DFT results

tetragonal RbAgO (I4/mmm, No. 139) / DFT (r2SCAN) / density 4.75 g/cm³ / cohesive energy 3.01 eV/atom
orthorhombic Li₂HgO₂ (Fddd, No. 70) / DFT (r2SCAN) / density 7.11 g/cm³ / energy above competing phases 89 meV/atom / cohesive energy 3.25 eV/atom
monoclinic SrNi₂(PO₄)₂·2H₂O (C2/m, No. 12) / r²SCAN+U+rVV10 / density 4.00 g/cm³
orthorhombic CoNiP (Pnma, No. 62) / DFT (r2SCAN) / density 7.79 g/cm³ / energy above competing phases 70 meV/atom / cohesive energy 4.69 eV/atom / states at Fermi level 0.31 per eV per atom
Li4Mo5F19 (C2/c) / r²SCAN+U / density 4.22 g/cm³ / energy above competing phases 15 meV/atom
rhombohedral Cs₃Au₃SbAs (R-3m, No. 166) / r²SCAN+rVV10 / density 7.18 g/cm³ / energy above competing phases 0 meV/atom / cohesive energy 3.03 eV/atom
Rb4(O2)Br2 (I4/mmm) / r²SCAN+rVV10 / density 3.48 g/cm³ / energy above competing phases 13 meV/atom / cohesive energy 3.07 eV/atom
RuOF3 (Cmcm) / r²SCAN+rVV10 / density 4.43 g/cm³ / cohesive energy 4.06 eV/atom
rhombohedral Al₄C₃ (R-3m, No. 166) / r²SCAN+rVV10 / density 2.99 g/cm³ / energy above competing phases -225 meV/atom / cohesive energy 5.67 eV/atom [experiment: density = 2.95 g/cm³ (hexagonal, 298 K)]
cubic KBH₄ (Pm-3n, No. 223) / DFT (r2SCAN) / density 0.86 g/cm³ / energy above competing phases 26 meV/atom / cohesive energy 3.16 eV/atom [experiment: KBH4 (Fm-3m): density = 1.177 g/cm³]
monoclinic Ni₃Sn₄ (C2/m, No. 12) / DFT (PBE) / density 8.42 g/cm³ / energy above competing phases -7 meV/atom / cohesive energy 4.07 eV/atom / states at Fermi level 0.42 per eV per atom [experiment: density = 8.65 g/cm³ (298 K)]
monoclinic LaAgAu (C2/m, No. 12) / DFT (r2SCAN) / density 10.22 g/cm³ / energy above competing phases 20 meV/atom / cohesive energy 4.02 eV/atom / states at Fermi level 0.81 per eV per atom
orthorhombic CsHg₂I₄Br (I222, No. 23), spin-paired calculation / DFT (r2SCAN) / density 3.79 g/cm³ / cohesive energy 1.72 eV/atom
Ce3TiP5 (P63/mcm) / DFT (PBE) / density 5.93 g/cm³ / energy above competing phases -3 meV/atom / cohesive energy 5.28 eV/atom / states at Fermi level 1.44 per eV per atom
LuMgAg (P-62m) / DFT (r2SCAN) / density 7.64 g/cm³ / energy above competing phases -25 meV/atom / cohesive energy 3.21 eV/atom / states at Fermi level 0.71 per eV per atom
hexagonal Hf₂Re₃Rh (P6₃/mmc, No. 194) / DFT (r2SCAN) / density 16.73 g/cm³ / energy above competing phases 67 meV/atom / cohesive energy 7.30 eV/atom / states at Fermi level 0.85 per eV per atom
rhombohedral NaTmO₂ (R-3m, No. 166) / DFT (r2SCAN) / density 7.07 g/cm³ / energy above competing phases -132 meV/atom
monoclinic Lu₂Co₂AlSi₃ (Cm, No. 8) / DFT (r2SCAN) / density 7.91 g/cm³ / energy above competing phases 48 meV/atom / cohesive energy 5.13 eV/atom / states at Fermi level 0.23 per eV per atom
cubic Cs₃Li₂F₅ (I2₁3, No. 199) / DFT (r2SCAN) / density 4.18 g/cm³ / energy above competing phases 95 meV/atom / cohesive energy 3.85 eV/atom
tetragonal GeH₄ (I4₁/amd, No. 141) / r²SCAN+rVV10 / density 2.98 g/cm³ / energy above competing phases 384 meV/atom / cohesive energy 2.30 eV/atom / states at Fermi level 0.12 per eV per atom
tetragonal Li₂AgNbO₄ (I-42m, No. 121) / DFT (r2SCAN) / density 4.55 g/cm³ / energy above competing phases 77 meV/atom / cohesive energy 5.12 eV/atom
kagome-staircase Ni₃V₂O₈ / r²SCAN+U / density 4.85 g/cm³ / energy above competing phases -24 meV/atom [experiment: density = 4.86 g/cm³ (powder, X-ray density, X-ray and neutron diffraction)]
orthorhombic CsBeF₃ (Pnma, No. 62) / r²SCAN+rVV10 / density 3.78 g/cm³ / energy above competing phases 5 meV/atom / cohesive energy 4.88 eV/atom
RbMn2F6 (R-3m) / r²SCAN+U / density 3.52 g/cm³ / energy above competing phases 33 meV/atom / states at Fermi level 0.17 per eV per atom